First-principles data

GGA-PBE run on Mo2CoS4 (No. 12) finished: minimum atomic pair distance r_min = 2.308 Å
GGA-PBEsol run on Cd2P3I (No. 15) finished: minimum atomic pair distance r_min = 2.190 Å
GGA-PBE run on Co4HfZrSi4 (C2/m) finished: minimum atomic pair distance r_min = 2.235 Å
GGA-PBEsol run on ZrTa4C5 (C2/m) finished: minimum atomic pair distance r_min = 2.204 Å